Simulation summary

hexafluorobutadiene adsorbed on fluorinated bixbyite Y2O3(111), with 3.1 bridging F per nm², coverage 0.52 per nm², reacted: split into C4F4 (on O and Y) and 2 × F (on Y), 2 C-F bonds opened / r2SCAN+rVV10 (remark: not checked against measurements; other products may be lower) / reactive chemisorption energy, gas-phase reference (negative = exothermic): -3.78 eV
SiH2(NEt2)2 adsorbed on hydroxylated β-Ga2O3(010), with 5.8 terminal OH and 5.8 bridging OH per nm², coverage 0.49 per nm², reacted: split into SiC8H21N2 (on O) and H (on Ga), 1 Si-H bond opened / ωB97M-V//r2SCAN+rVV10 (remark: not checked against measurements; other products may be lower) / reactive chemisorption energy, gas-phase reference (negative = exothermic): -1.45 eV
CO2 adsorbed on amine-functionalized monoclinic HfO2(001) with bridging NH2 and bridging OH at 3.8 and 3.8 per nm², respectively, coverage 0.95 per nm², reacted: CH2NO2 (with NH2 from the surface, on Hf) / ωB97M-V//r2SCAN+rVV10 (remark: not checked against measurements; the surface is metastable, as it has a lower form; other products may be lower) / reactive chemisorption energy, gas-phase reference (negative = exothermic): -1.25 eV
ClF3 adsorption on fluorinated bixbyite In2O3(111), bridging F coverage 3.4 nm⁻², coverage 0.56 per nm², reacted: split into FCl (on O) and 2 × F (on In), 2 Cl-F bonds opened / HSE06-D3//r2SCAN+rVV10 (remark: not checked against measurements; other products may be lower) / reactive chemisorption energy, gas-phase reference (negative = exothermic): -2.75 eV
InMe3 adsorbed on Ge(100)-(2×1), with one SH and one H on each dimer, and every SH on the same side of the row, coverage 0.78 per nm², reacted: split into InC2H7S (with SH from the surface, on S) and CH3 (on Ge), 1 In-C bond opened / RPBE-D3//r2SCAN+rVV10 (remark: not checked against measurements; other products may be lower) / reactive chemisorption energy, gas-phase reference (negative = exothermic): -1.03 eV
CF2 adsorbed on Si(111), with one OH on each top Si atom, coverage 0.87 per nm², reacted: its C on 2 Si, inserted into a surface bond, and in the surface 1 Si-Si bond opened / RPBE-D3//r2SCAN+rVV10 (remark: not checked against measurements; an idealized termination; other products may be lower) / reactive chemisorption energy, gas-phase reference (negative = exothermic): -1.03 eV
HBr adsorbed on a bare anatase TiO2(001) slab, coverage 0.78 per nm², reacted: split into Br (on Ti) and H (on O), 1 Br-H bond opened / HSE06-D3//r2SCAN+rVV10 (remark: not checked against measurements; the real surface's reconstruction is left out; the surface is metastable, as it has a lower form; other products may be lower) / reactive chemisorption energy, gas-phase reference (negative = exothermic): -2.50 eV
InMe3 adsorbed on β-Si3N4(0001) with 6.0 Cl and 6.0 NH per nm², coverage 0.67 per nm², reacted: split into InC2H6Cl (with Cl from the surface, unbound) and CH3 (on Si), 1 In-C bond opened / r2SCAN+rVV10 (remark: not checked against measurements; other products may be lower) / reactive chemisorption energy, gas-phase reference (negative = exothermic): -1.33 eV
H2O2 + bare rutile SnO2(110) system, coverage 0.78 per nm², reacted: split into O2H (on Sn) and H (on O), 1 O-H bond opened / RPBE-D3//r2SCAN+rVV10 (remark: depends on the slab's thickness; other products may be lower) / reactive chemisorption energy, gas-phase reference (negative = exothermic): -1.62 eV
B2H6 adsorbed on GaN(0001), with OH on three in four of the top Ga atoms and H2O on the rest, coverage 0.95 per nm², reacted: split into B2OH6 (with OH from the surface, unbound) and H (on Ga), 1 B-H bond opened / rev-vdW-DF2//r2SCAN+rVV10 (remark: not checked against measurements; the slab has an unscreened polarization field; the surface is metastable, as it has a lower form; other products may be lower) / reactive chemisorption energy, gas-phase reference (negative = exothermic): -0.84 eV
ruthenocene on clean Re(0001), coverage 0.95 per nm², reacted: split into RuC10H8 (on Re) and 2 × H (on Re), 2 C-H bonds opened / r2SCAN+rVV10 (remark: this method missed its lab check; other products may be lower) / reactive chemisorption energy, gas-phase reference (negative = exothermic): -2.91 eV
MoO2Cl2 adsorbed on hydroxylated tetragonal SrTiO3(001), SrO-ended, with 3.3 OH that bridge two Sr and 3.3 lattice OH per nm², coverage 0.83 per nm², reacted: split into MoO2Cl (on O and Sr) and Cl (on Sr), 1 Mo-Cl bond opened / RPBE-D3//r2SCAN+rVV10 (remark: not checked against measurements; the real surface's reconstruction is left out; the surface is metastable, as it has a lower form; other products may be lower) / reactive chemisorption energy, gas-phase reference (negative = exothermic): -2.83 eV